* Hf6C5 [R-3m, No. 166], Nb_Hf (site 2 of 3), 1 out of 18: HISS density of states within about 0.4 eV of the Fermi energy 0.318 states/eV per atom
* rock-salt InAs [Fm-3m, No. 225], Bi_As, 1 out of 16: OFR2 (remark: doubtful) density of states within about 0.4 eV of the Fermi energy 0.547 states/eV per atom
* NbW6Mo [Cmmm], Hf substituting for W (site 2 of 3), 1 in 24: r²SCAN density of states within about 0.4 eV of the Fermi energy 0.405 states/eV per atom
* Cu2ZnSnO4 [Pmm2]: rVV10 (remark: doubtful: the cells may be in different spin or electronic states, so their differences needn't come from the stated change) density of states within about 0.4 eV of the Fermi energy 0.309 states/eV per atom, spin polarization near the Fermi level -0.31 %